Calculated properties

Crystal, Symmetry, System, Functional, Remark, Result, measured
tetragonal CaO3Ti, I4/mcm, -, r²SCAN, -, net magnetic moment 0.00 μB per atom, -
CaGeSr, F-43m, -, r²SCAN, -, density 3.27 g/cm³; energy above competing phases 60 meV/atom; cohesive energy 3.26 eV/atom, -
Pd3SiSr, P4/nmm, -, r²SCAN, -, shear modulus 41 GPa; Young's modulus 110 GPa, -
Co2InPr, Pmma, "double counting: fixed, bands: pbesol, kelvin: 600", PBEsol+DMFT at 600 K with a fixed double counting, 4f levels left out, "magnetic ions' share of the states at the poorer edge of the gap by DMFT, taken as 0 if there is no gap or a wide band sets it 0.00 %", -
AsCdPSi, I2_12_12_1, -, r²SCAN, -, electronic permittivity by r2SCAN 10.41, -
AlKO3Rb2, Cmme, -, r²SCAN, -, bulk modulus 60 GPa, -
F6MnNi, R-3, -, HSE, -, largest atomic moment 2.56 μB; magnetisation 0.60 T; lead of parallel spins over the best other order 11 meV per magnetic atom, "saturation moment per atom 0.569 μB (LiSbF6 type, 4.2 K, magnetization vs 1/H)"
BeCd3Te4, I-42m, -, r2SCAN+rVV10, -, density 5.73 g/cm³; energy above competing phases 15 meV/atom; cohesive energy 2.72 eV/atom, -
Te3Se, C2/m, (001) surface, r2SCAN+rVV10, -, work function 4.92 eV, -
rutile F2Mg, P4_2/mnm, -, diffusion Monte Carlo on cohesion (with LDA's fixed nodes), -, cohesive energy by diffusion Monte Carlo 4.95 eV per atom, cohesive energy 4.91 eV per atom (heats of formation)
Ba2F2O2, C2/m, -, derived from diffusion Monte Carlo on cohesion (with LDA's fixed nodes) and from the RPA on formation and cohesion (on r2SCAN's orbitals), -, shortfall of the RPA's cohesive energy 0.18 eV per atom, -
LaAuSb2, P4/nmm, -, r²SCAN, -, net magnetic moment 0.00 μB per atom, -
B3Ca3InO9, R-3, -, the RPA on the volume (on r2SCAN's orbitals), -, volume by the RPA 11.53 Å³ per atom, -
GaNTiV, P6_3mc, -, r²SCAN, -, largest atomic moment 0.84 μB; magnetisation 0.00 T; size of the spin polarisation at Fermi level 0.00 %; lead of parallel spins over the best other order -36 meV per magnetic atom, -
rhombohedral CdO3Ti(01-12) surface, -, -, r²SCAN, -, surface energy 1.05 J/m², -
Ag3F8, P21/c, -, r2SCAN+DMFT at 600 K, -, share of one kind of magnetic ion in the states at the poorer edge of the gap by DMFT 4 %, -
B2Li2Se5, C2/c, -, r2SCAN+rVV10, -, formation energy -0.62 eV per atom, -
Ga4PdRu3(103) surface, P4/mmm, -, r²SCAN, -, surface energy 1.81 J/m², -
CaO6Si2V, C2/c, -, spin-polarised G₀W₀@HSE06, -, margin from the conduction edge up to the lowest empty d level by G0W0 from HSE06 1.66 eV, -
IrRbS2, R-3m, -, HSE, -, calculated least direct gap 2.48 eV, -
VNi15Sn4, P4/mmm, -, r²SCAN, -, net magnetic moment 0.00 μB per atom, -
rock-salt SrO, Fm-3m, -, HSE, -, calculated least direct gap 4.89 eV, "smallest direct gap 5.79 eV (NaCl structure, 2 K, at X)"
A-site-ordered perovskite Cu3Fe4O12Sr(110) surface, -, -, r²SCAN, -, surface energy 0.98 J/m², -
Bi2O5V, Ama2, -, r2SCAN+U, -, density 8.13 g/cm³; energy above competing phases 112 meV/atom, -
Mg2O7Ta2, P2_1/c, -, r²SCAN, -, shear modulus 75 GPa; Young's modulus 191 GPa, -
Fe3MnSi4(11-23) surface, R3, -, r²SCAN, -, surface energy 1.97 J/m², -
AgBi5S8, C2/m, -, HSE, -, calculated least direct gap 0.88 eV; density 6.51 g/cm³; energy above competing phases 4 meV/atom, -
fcc Hg(331) surface, Fm-3m, -, r²SCAN, perhaps lowered by a distortion, surface energy 0.16 J/m², -
Fe5Si3Zr(10-2) surface, P2_1/m, -, r²SCAN, -, work function 4.19 eV, -
chalcopyrite AgInTe2, -, -, r2SCAN+rVV10, -, density 5.92 g/cm³; energy above competing phases -26 meV/atom; cohesive energy 3.01 eV/atom, "density 6.12 g/cm³ (chalcopyrite, X-ray), cohesive energy 2.68 eV per atom (heat of atomization)"
Hf3Si2, P4/mbm, -, revTPSS, -, density 11.16 g/cm³; states at Fermi level 0.69 per eV per atom, density 10.92 g/cm³ (U3Si2 type)
Ca2LaO6Ta, P2_1, -, r²SCAN, -, calculated band gap 4.72 eV, -